bismuth rhodium oxide (BiRh<sub>2</sub>O<sub>5</sub>) (space group Pnma, No. 62) was studied in DFT-r2SCAN, where its per-atom electron population of the occupied O(2p) states equals 4.9 and its oxygen 2p band centre (filled states only, Fermi level at zero) equals -4.43 eV.
Mn2MoSe4 (space group P1) was studied in DFT-r2SCAN, where its formation enthalpy equals -0.62 eV atom⁻¹.
K2Sr3Si3O10 (space group C2/c) was studied in DFT-r2SCAN, where its energy spacing of the two uppermost valence bands equals 0.02 eV.
LaPdGe (space group P-6m2) was studied in DFT-r2SCAN, where its shear elastic modulus equals 22.2 GPa, its elastic modulus equals 61.0 GPa, its Poisson's ratio (μ) equals 0.38, its ρ<sub>calc</sub> equals 7.75 g cm⁻³, its K equals 71.8 GPa and its elastic anisotropy index Aᵁ equals 1.1.
Cu2PtF6 (space group C2/c) was studied in r²SCAN+rVV10, where its elastic modulus c<sub>44</sub> equals 31.7 GPa, its elastic modulus c<sub>55</sub> equals 18.2 GPa, its elastic modulus c<sub>66</sub> equals 8.1 GPa, its elastic modulus c<sub>15</sub> equals 6.8 GPa, its elastic modulus c<sub>25</sub> equals 3.4 GPa and its elastic modulus c<sub>35</sub> equals -23.1 GPa.
intermetallic Ag<sub>4</sub>Zn<sub>7</sub>Ga (space group P-3m1, No. 164) was studied in DFT-r2SCAN, where its C<sub>abs</sub>/V of a small sphere in water (400–700 nm) equals 7.9 μm²/μm³ and its C<sub>abs</sub>/V of a small sphere in water (700–1350 nm) equals 1.6 μm²/μm³.
Within r²SCAN shifted to the HSE06 gap, lithium silver mercury fluoride (Li<sub>2</sub>AgHgF<sub>6</sub>) (space group P1, No. 1) is found to have a refractive index at 589 nm for light polarized at 60° to a of 1.58, a refractive index at 589 nm in a direction 32° from the b axis of 1.78 and a refractive index n for 589 nm light polarised at 29° to the c axis of 1.79.
silver nickel fluoride (AgNiF<sub>4</sub>) (space group Cmmm, No. 65) was studied in r²SCAN+U, where its calculated VBM–CBM gap equals 0.00 eV.
Within DFT-r2SCAN, intermetallic Ti<sub>4</sub>TaBi<sub>2</sub> (space group I4/mcm, No. 140) is found to have an avg. Bader charge (Ti) of 0.99 e, an avg. Bader charge (Ta) of -1.56 e and an avg. Bader charge (Bi) of -1.19 e.
intermetallic CoNi<sub>15</sub> (space group P4/mmm, No. 123) was studied in DFT-r2SCAN, where its Co-3d N(E<sub>F</sub>) per eV per Co atom equals 0.89 and its Ni-3d N(E<sub>F</sub>) per eV per Ni atom equals 1.01.
intermetallic ZrNb<sub>3</sub>Rh<sub>6</sub> (space group P2<sub>1</sub>/m, No. 11) was studied in DFT-r2SCAN, where its EFG V<sub>zz</sub> (Zr) equals -2.26 ×10²¹ V/m², its asymmetry parameter of the electric field gradient at Zr equals 0.20, its absolute value of eQV_zz/h at the zirconium nucleus equals 9.62 MHz and its position of the highest-frequency peak in the zirconium NQR spectrum equals 2.86 MHz.
Within DFT-r2SCAN, intermetallic NbCo<sub>4</sub>Ru (space group F-43m, No. 216) is found to have a bulk modulus of 230 GPa.